Calculated properties

| formula | space group | method | elastic shear modulus [GPa] | elastic modulus (E) [GPa] |
|---|---|---|---|---|
| TaVO5 | P4/n | DFT-r2SCAN | 56 | 125 |